O on C's site with added H near the interface of nitrided SiO2 on the polar faces of 4H-SiC, Si-face 4H-SiC(0001)/nitrided SiO$_2$ interface 1, 6.8 Å on the 4H-SiC side by DFT-HSE06 (remark: one site in one model; a metastable level; the passivant doesn't stay bonded at the defect; this method missed its lab check) -> transition level above valence band of 4H-SiC (+3/+2) 1.58 eV